DFT results

K2PbZnAs2 (P-6m2, #187) | DFT-LDA | enthalpy of formation: -0.2 eV/atom